When Ir_Sn in tetragonal rutile stannic oxide (charge +2, spin 1/2, about D2h symmetry, nucleus: Sn with 6 O at 2.04 to 2.24 Å, 3.77 Å from the atom with the most spin, mean of 4 alike) is calculated with HSE06 (remark: the isotropic part lacks core polarization), the smallest-magnitude ¹¹⁹Sn A-tensor principal component is 4.14 MHz, the intermediate-magnitude principal value of the ¹¹⁹Sn hyperfine tensor is 15.7 MHz and the tin-119 hyperfine tensor eigenvalue with the largest absolute value is 16.2 MHz.